Computed values

r2SCAN predicts that AsCa2Te4Tl in Cm (remark: without LO-TO splitting) has a maximum zone-center phonon frequency (no LO-TO splitting) of 197 cm^-1.